{"formula": "LaNi2Pt2Ga6", "sg": "Amm2", "xc": "r2SCAN", "remark": "doubtful", "energy of mixing from LaPt4Ga6 and LaNi4Ga6 in the P-6m2 structure [meV/atom]": -2.719}